Calculated properties

Cu4Zn5Al in P4/m; r²SCAN; shear modulus: 43 GPa; Young's modulus: 117 GPa